The (111) facet of VCr intermetallic (Fd-3m) (10.0 Å thin film) was studied in DFT-LDA (remark: doubtful: it includes the strain energy of another functional's geometry), where its surface energy γ equals 3.6 J m-2.

The (110) facet of ScAgZnAl intermetallic (F-43m) (4.5 Å thin film) was studied in SevenNet-0 (machine-learned potential), where its surface energy γ equals 1.0 J m-2.

The (101) facet of Nb<sub>5</sub>VW<sub>4</sub> intermetallic (P4/mmm) (9.4 Å thin film) was studied in MACE-MPA-0 (machine-learned potential), where its surface energy γ equals 3.1 J m-2.

CdZn<sub>3</sub>S<sub>3</sub>Se(010) (Cm) (5.9 Å thin film) was studied in r2SCAN+SOC (remark: doubtful: it includes the strain energy of another functional's geometry), where its surface energy γ equals 0.5 J m-2.

The (100) facet of CuInSn intermetallic (P4/nmm) (6.7 Å thin film) was studied in N12, where its surface energy γ equals 0.6 J m-2.

The (001) facet of La<sub>2</sub>Au<sub>4</sub>Ag<sub>3</sub> intermetallic (Fmmm) (21.7 Å thin film) was studied in MACE-MPA-0 (machine-learned potential), where its surface energy γ equals 0.7 J m-2.

Within GGA-PBEsol, the (001) facet of V<sub>4</sub>Rh intermetallic (C2/m) (7.9 Å thin film) is found to have a surface energy γ of 3.1 J m-2.

Tl<sub>2</sub>HgSiSe<sub>4</sub>(100) (I-42m) (11.9 Å thin film) was studied in GGA-PBEsol, where its surface energy γ equals 0.2 J m-2.

The (001) surface of SrSeO4 (I41/a) (12.1 Å film) was studied in rSCAN (remark: doubtful: it includes the strain energy of another functional's geometry), where its surface energy γ equals 0.5 J m-2.

The (101) facet of Sc<sub>2</sub>Rh<sub>4</sub>Pt<sub>2</sub>B (scandium rhodium platinum boride) (I4/mmm) (9.2 Å thin film) was studied in SevenNet-0 (machine-learned potential), where its surface energy γ equals 1.4 J m-2.

The (110) facet of TiMo<sub>2</sub>Al intermetallic (F-43m) (8.8 Å thin film) was studied in r²SCAN, where its surface energy γ equals 2.2 J m-2.

Within r²SCAN, the (010) facet of WCo<sub>5</sub>Pt<sub>6</sub> intermetallic (Cmmm) (11.3 Å thin film) is found to have a surface energy γ of 2.2 J m-2.